Computed values

When the (01$\bar{1}$1) RuIr$_{2}$ surface in P$\bar{3}$m1, no. 164 is calculated with DFT (r2SCAN), the surface formation energy is 2.6 J m⁻².

When the (131) surface of Mn2Ir in Cmcm is calculated with DFT (r2SCAN), the WF is 4.7 eV.